Simulation summary

| formula | symmetry | theory | result |
|---|---|---|---|
| CaO₆PbSrZr | R3, rhombohedral | vdW-DF2 | C44 51.99 GPa; maximum phonon frequency at Γ (simulation cell) 624.4 cm⁻¹; Poisson's ratio (Voigt–Reuss–Hill average) 0.286; isotropic aggregate V_P 5.572 km/s; polycrystalline transverse sound velocity 3.051 km/s; Θ_D (elastic) 408.6 K |
| ordered Mg₀.₅Cd₀.₅S₀.₇₅Te₀.₂₅ | P3m1, trigonal | PET-OMat-S (machine-learned potential) | C44 15.26 GPa; Poisson's ratio (Voigt–Reuss–Hill average) 0.349; isotropic aggregate V_P 4.190 km/s; polycrystalline transverse sound velocity 2.018 km/s; Θ_D (elastic) 225.3 K |